First-principles data

compound, symmetry, system, method, remark, result
KNiPS4, P42/mnm, "neutral Ni vacancy (site 2 of 2), 28-atom cell, from the pure elements", DFT-PBEsol, doubtful, defect formation enthalpy ΔHf 2.1 eV
trigonal SnMo2TaSe4S4, "P3m1, No. 156", -, DFT-PBE, -, average DOS within approximately ±0.4 eV of the Fermi level 0.322 states/eV per atom
orthorhombic AlGaInP3, "Imm2, No. 44", "(010) slab, 4.0 Å thick", DFT-PBE, -, E_vac − E_VBM 5.5 eV
monoclinic Sn2SSe3, "C2/m, No. 12", "2D sheet, 2L", rSCAN, -, electron affinity (EA) 5.4 eV